Computed values

With r2SCAN+rVV10, we obtain for MgHgTeSe (space group Cm) (remark: doubtful: it includes the strain energy of another functional's geometry) an energy relative to the composition-weighted average of MgHgSe₂ and MgHgTe₂ in their Cm forms of -10.68 meV atom⁻¹.